Q: What does RPBE//rev-vdW-DF2 give for NiCl on the Ni-terminated (100) surface of δ-Ni2Si (axes b < a < c) bearing 3.8 N(CH3)2 species per nm² (in-plane cell area 1.05 nm²) (remark: the same calculation in rev-vdW-DF2 missed its lab check on clean surfaces; the layer rearranges into a higher form than its reference, and a lower one may exist)?
A: The formation energy (against Ni(s), HCl(g) and H2(g)) is -0.46 eV and the change in adsorption energy from the clean surface (positive if weaker) is 0.56 eV.

Task: estimate the CCSD(T) with measured sublimation enthalpies result for the reaction Ir(CH2CHCH2)3(g) + 21/2 chd(g) → Ir(s) + 21/2 C6H6(g) + 9 CH4(g) (chd: 1,3-cyclohexadiene).
Answer: reaction enthalpy at 298 K -11.75 eV

Task: estimate the rev-vdW-DF2//r²SCAN+rVV10 result for the etch step F2(g) → 2 F (each on 2 Zr), with the surface's Zr-O and O-O formed, and Zr-O parted (F2 breaking its F-F bond) on clean m-ZrO2(001) (surface area of 1.07 nm² per cell) (remark: not checked against measurements; other bonds change too; the surface is metastable, as it has a lower form).
Answer: reaction energy (from the separated reactants to the product) -5.72 eV

Q: What does optB88-vdW//rev-vdW-DF2 give for the formation of Hhfac* and NH2* from hfac* and NH3* on Rh(100) (Hhfac: hexafluoroacetylacetone (enol), hfac: hexafluoroacetylacetonate) (remark: the same calculation in rev-vdW-DF2 missed its lab check; a lower minimum lies just before the saddle)?
A: The activation barrier from the separately adsorbed reactants is 0.73 eV.